First-principles data

PBEsol ΔSCF on r²SCAN geometries run on α-GaN, P–F defect pair (P_N–Fᵢ), charge -1, atom: F with 3 Ga at 1.95 to 2.13 Å, 5 N at 2.34 to 2.47 Å and 1 P at 2.37 Å, part of the defect (remark: such values missed their lab check, which had only other elements) finished: ΔEB(F 1s) relative to F_N (q = +2) = -3.52 eV
RPBE ΔSCF on r²SCAN+rVV10 geometries run on pristine NiAl(110), F atom (bonded to C; one of 3 alike) of intact adsorbed CF3, coverage 1.08 per nm² (remark: not checked against measurements; at best metastable, as a reacted form is lower) finished: F 1s core-electron binding energy shift (ΔCEBE) relative to F bound to H in an isolated HF molecule once the adsorbate-free substrate's work function is added = -3.77 eV